Simulation summary

Q: What does non-SCC DFTB (tight binding) give for alpha-quartz silica?
A: The energy difference ΔE with respect to the Cc phase is -6.48 meV atom⁻¹.

Q: What does DFT (PBEsol) give for wurtzite SiGe in No. 186?
A: The energy difference ΔE with respect to the Cc phase is 16.71 meV atom⁻¹.